DFT results

formula  system  functional  remark  d$_{avg}$ of the bonds involved in the stretching mode [Å]
hydroxylated hexagonal La$_{2}$O$_{3}$(0001) surface with 10.0 OH/nm²  band of the O-H stretch of hydrogen-bonded OH bonded to two La (one mode per cell) at the reacting site before the step O-H* + HfCl4 → O-HfCl3* + HCl, in-plane cell area of 1.2 nm²  PBEsol  one of several forms of this termination  0.985